compound & symmetry & measured & theory & result \\
\hline
Zr5Ni2Pt3In3Sb2 & C2 & - & r²SCAN & volume 21 Å³/atom \\
Ag$_{11}$V$_{12}$O$_{36}$ & Cm & - & r²SCAN & formation energy -1.9 eV/atom \\
ZrSnSi & P4/nmm & - & r²SCAN & magnetic moment 0.0 μB/atom \\
alpha-Hf & - & - & r²SCAN, with faces that a learned potential relaxed and DFT didn't & formation energy of a 5 nm particle, from slabs that a learned potential relaxed and DFT didn't 0.360 eV per atom \\
Ni$_7$Pt$_{24}$Pb & Pm$\bar{3}$m & - & r²SCAN & formation energy -0.1 eV/atom \\
GdSiBO5 & P21/c & - & HSE06 & calculated band gap 7.1 eV \\
Zn$_{19}$Ge(CN$_2$)$_{20}$ & P1 & - & r²SCAN & formation energy -0.1 eV/atom \\
YNiSi$_3$ & Cmmm & - & r²SCAN & formation energy -0.7 eV/atom \\
Hf$_3$N$_4$ & Pnma & - & r²SCAN & formation energy -1.9 eV/atom \\
PaFe4B & P6/mmm & - & r²SCAN & magnetic moment 0.0 μB/atom \\
CuBS$_2$ & P2$_1$/c & - & r²SCAN+rVV10 & magnetic moment 0.0 μB/atom \\
Hf$_4$CN & P$\bar{3}$m1 & - & r²SCAN & density 12.84 g/cm³; cohesive energy 7.34 eV/atom; states at Fermi level 0.703 per eV per atom \\
ZnBe$_2$Te$_3$ & Cc & - & r²SCAN & magnetic moment 0.0 μB/atom \\
NiAuGa$_4$ & P4/mmm & - & r²SCAN & density 8.86 g/cm³; energy above competing phases 9 meV/atom; cohesive energy 3.53 eV/atom; states at Fermi level 0.32 per eV per atom \\
Sc2Fe2RuAl & Cmcm & - & r²SCAN & formation energy -0.4 eV/atom \\
TaSi2 & Fddd & TaSi2 (hexagonal, P6222): linear thermal expansion coefficient = 8.9 10⁻⁶/K & r²SCAN & mean linear thermal expansion at 300 K in the full quasi-harmonic approximation by r2SCAN 6.8 10⁻⁶/K; share of the positive part of the expansion at 300 K that modes with a negative Grüneisen parameter cancel, by r2SCAN 0.00 % \\